We ran TPSSh on kesterite copper zinc tin sulphide and found that its computed energy band gap is 1.1 eV.

We ran PBEsol on TaCo3 (space group P63/mmc) and found that its C33 is 519.8 GPa, its C44 is 126.6 GPa, its ν<sub>H</sub> is 0.285, its polycrystalline longitudinal elastic wave velocity v<sub>l</sub> is 5.986 km s⁻¹, its speed of sound (shear waves, polycrystal) is 3.280 km s⁻¹ and its Θ<sub>D</sub> (elastic) is 481.6 K.

We ran AM05 on a 2D sheet of SnInBiTe<sub>4</sub> (+3% uniaxial strain along a shortest lattice vector, other dimensions held) and found that its energy difference ΔE with respect to the unstrained lattice is 3.433 meV atom⁻¹ and its 2D uniaxial stress σ (positive in tension) is 1.548 N/m.

When BaSrHgGe (space group P-43m, no. 215) is calculated with r2SCAN, the average volume per atom is 32 Å3/atom.